Simulation summary

non-crystalline In-Ga oxide of metal composition In:Ga = 3:1, O atom (neighbours In at 2.05 Å (which has 5 O), In at 2.11 Å (6 O), In at 2.15 Å (6 O)), quenched, defect-free, sample ID 1, 1 eV broadening applied, energy calibrant: measured ZnO peak by LAK with a full core hole on r²SCAN geometries (remark: not checked against measurements; a learned potential made the glass) => O K-edge XAS peak cross-section (1st of 4 peaks) 1.35 Mb, O K-edge absorption cross section at the 2nd of 4 peaks 0.54 Mb, oxygen K-edge X-ray absorption cross section at peak 3 of 4 0.51 Mb, σ_peak (O K-edge, peak 4 of 4) 0.44 Mb
amorphous multicomponent oxide with In, Ga and Zn cations in a mole ratio of 2:1:1, O atom (neighbours Ga at 1.83 Å (which has 4 O), Zn at 1.94 Å (4 O), In at 2.10 Å (5 O); 3.05 Å from the defect) at an O vacancy (charge +2; the missing O was bonded to 1 In, 2 Ga and 1 Zn; nearest metals Ga at 2.1 Å, Ga at 2.2 Å, In at 2.7 Å, Ga at 3.0 Å and Zn at 3.1 Å), spectrum broadened by 1 eV, photon energies calibrated using the experimental ZnO peak by r²SCAN with half a core hole (remark: not checked against measurements; a learned potential made the glass; includes a lasting rearrangement of the glass) => O K-edge XAS peak cross-section (1st of 4 peaks) 0.92 Mb, O K-edge absorption cross section at the 2nd of 4 peaks 0.90 Mb, oxygen K-edge X-ray absorption cross section at peak 3 of 4 1.16 Mb, σ_peak (O K-edge, peak 4 of 4) 0.44 Mb
amorphous In-Ga-Zn oxide (In:Ga:Zn = 1:3:2), O atom (neighbours Ga at 1.88 Å (which has 4 O), Ga at 1.91 Å (4 O), Ga at 2.10 Å (5 O), Zn at 2.13 Å (5 O)), defect-free, quenched sample 4, 1 eV broadening, energy scale calibrated to ZnO's measured peak by r²SCAN with a full core hole (remark: not checked against measurements; a learned potential made the glass) => O K-edge XAS peak cross-section (1st of 2 peaks) 1.22 Mb, O K-edge absorption cross section at the 2nd of 2 peaks 1.13 Mb
amorphous-phase InGaZnO4, O atom (neighbours Zn at 1.97 Å (which has 4 O), Zn at 2.04 Å (3 O), Zn at 2.07 Å (4 O), In at 2.13 Å (5 O); 2.78 Å from the defect) at an O vacancy (charge 0; the missing O was bonded to 1 Ga and 2 Zn; nearest metals Zn at 1.6 Å, Ga at 1.7 Å, Zn at 1.8 Å, Zn at 2.7 Å and Zn at 3.3 Å), spectrum broadened by 1 eV, photon energies calibrated using the experimental ZnO peak by r²SCAN with a full core hole (remark: not checked against measurements; a learned potential made the glass) => O K-edge XAS peak cross-section (1st of 5 peaks) 1.05 Mb, O K-edge absorption cross section at the 2nd of 5 peaks 1.05 Mb, oxygen K-edge X-ray absorption cross section at peak 3 of 5 0.86 Mb, σ_peak (O K-edge, peak 4 of 5) 0.44 Mb, σ_peak (O K-edge, peak 5 of 5) 0.43 Mb
amorphous multicomponent oxide with In, Ga and Zn cations in a mole ratio of 1:3:6, O atom (neighbours Zn at 1.86 Å (which has 4 O), Zn at 1.90 Å (5 O), Zn at 1.92 Å (4 O)), quenched, defect-free, sample ID 1, 1 eV broadening applied, energy calibrant: measured ZnO peak by LAK with a full core hole on r²SCAN geometries (remark: not checked against measurements; a learned potential made the glass) => O K-edge XAS peak cross-section (1st of 3 peaks) 0.90 Mb, O K-edge absorption cross section at the 2nd of 3 peaks 0.88 Mb, oxygen K-edge X-ray absorption cross section at peak 3 of 3 0.47 Mb
amorphous multicomponent oxide with In, Ga and Zn cations in a mole ratio of 1:2:1, O atom (neighbours Ga at 1.86 Å (which has 4 O), Ga at 1.91 Å (4 O), In at 2.14 Å (5 O)), quenched, defect-free, sample ID 4, 1 eV broadening applied, energy calibrant: measured ZnO peak by r²SCAN with a full core hole (remark: not checked against measurements; a learned potential made the glass) => O K-edge XAS peak cross-section (1st of 4 peaks) 1.17 Mb, O K-edge absorption cross section at the 2nd of 4 peaks 0.94 Mb, oxygen K-edge X-ray absorption cross section at peak 3 of 4 0.81 Mb, σ_peak (O K-edge, peak 4 of 4) 0.43 Mb
amorphous-phase Ga2O3, O atom (neighbours Ga at 1.77 Å (which has 4 O), Ga at 1.80 Å (5 O)), quenched, defect-free, sample ID 4, 1 eV broadening applied, energy calibrant: measured ZnO peak by LAK with a full core hole on r²SCAN geometries (remark: not checked against measurements; a learned potential made the glass) => O K-edge XAS peak cross-section (1st of 3 peaks) 1.08 Mb, O K-edge absorption cross section at the 2nd of 3 peaks 0.64 Mb, oxygen K-edge X-ray absorption cross section at peak 3 of 3 0.37 Mb
non-crystalline In-Zn oxide of metal composition In:Zn = 1:1, O atom (neighbours Zn at 2.04 Å (which has 4 O), In at 2.15 Å (6 O), In at 2.18 Å (6 O), In at 2.41 Å (6 O)), quenched, defect-free, sample ID 4, 1 eV broadening applied, energy calibrant: measured ZnO peak by r²SCAN with a full core hole (remark: not checked against measurements; a learned potential made the glass) => O K-edge XAS peak cross-section (1st of 3 peaks) 1.15 Mb, O K-edge absorption cross section at the 2nd of 3 peaks 0.80 Mb, oxygen K-edge X-ray absorption cross section at peak 3 of 3 0.65 Mb
amorphous multicomponent oxide with In, Ga and Zn cations in a mole ratio of 3:1:2, O atom (neighbours Ga at 1.88 Å (which has 4 O), Zn at 1.90 Å (4 O), Zn at 1.95 Å (4 O), Zn at 2.10 Å (4 O)), quenched, defect-free, sample ID 4, 1 eV broadening applied, energy calibrant: measured ZnO peak by r²SCAN with a full core hole (remark: not checked against measurements; a learned potential made the glass) => O K-edge XAS peak cross-section (1st of 2 peaks) 1.30 Mb, O K-edge absorption cross section at the 2nd of 2 peaks 0.38 Mb
amorphous multicomponent oxide with In, Ga and Zn cations in a mole ratio of 2:1:2, O atom (neighbours Ga at 1.82 Å (which has 4 O), Ga at 1.92 Å (5 O), Zn at 1.92 Å (4 O)), quenched, defect-free, sample ID 1, 1 eV broadening applied, energy calibrant: measured ZnO peak by LAK with a full core hole on r²SCAN geometries (remark: not checked against measurements; a learned potential made the glass) => O K-edge XAS peak cross-section (1st of 2 peaks) 1.11 Mb, O K-edge absorption cross section at the 2nd of 2 peaks 0.83 Mb
amorphous multicomponent oxide with In, Ga and Zn cations in a mole ratio of 5:1:6, O atom (neighbours Ga at 1.83 Å (which has 4 O), In at 2.07 Å (5 O), In at 2.19 Å (6 O)), quenched, defect-free, sample ID 2, 1 eV broadening applied, energy calibrant: measured ZnO peak by r²SCAN with half a core hole (remark: not checked against measurements; a learned potential made the glass) => O K-edge XAS peak cross-section (1st of 3 peaks) 1.00 Mb, O K-edge absorption cross section at the 2nd of 3 peaks 0.91 Mb, oxygen K-edge X-ray absorption cross section at peak 3 of 3 0.72 Mb
amorphous multicomponent oxide with In, Ga and Zn cations in a mole ratio of 1:1:2, O atom (neighbours Zn at 1.91 Å (which has 4 O), Zn at 1.92 Å (5 O), In at 2.14 Å (6 O)), quenched, defect-free, sample ID 4, 1 eV broadening applied, energy calibrant: measured ZnO peak by r²SCAN with half a core hole (remark: not checked against measurements; a learned potential made the glass) => O K-edge XAS peak cross-section (1st of 2 peaks) 1.14 Mb, O K-edge absorption cross section at the 2nd of 2 peaks 0.79 Mb